Simulation summary

crystal, symmetry, system, method, remark, result
Cd2In3GaO8, "R-3m, #166", biaxially strained by +0.8% in the (0001) plane, DFT (PBE), -, V/N 13.9 A^3/atom
BaC2, "P6/mmm, #191", -, r2SCAN+D3(BJ), -, V/N 12.9 A^3/atom
wurtzite AlN, P63mc, on the lattice of GaN, PET-OMAD-S (machine-learned potential), -, lowest zone-center optical phonon frequency (negative if imaginary) 229.5 cm^-1
cubic BaZrO3, Pm-3m, +3% biaxial strain in the (001) plane, AM05, -, electron band mass 0.49 m0
ordered CdS0.25Se0.75, "Cm, #8", -, MACE-MPA-0 (machine-learned potential), -, V/N 29.2 A^3/atom
KScSTe, "R3m, #160", -, GW (G0W0@PBEsol), -, calculated energy gap 1.89 eV
BaSnZr2O6, "Pmm2, #25", "(001) in-plane biaxial strain of +1%, no out-of-plane cell relaxation", r2SCAN meta-GGA, doubtful, reciprocal of the direction-averaged inverse hole effective mass 2.172 m0
TaNb2CN2, "P-6m2, #187", biaxially strained by +4.5% in the (0001) plane, DFT (PBE), -, DOS within ~0.2 eV of EF 0.452 states/eV per atom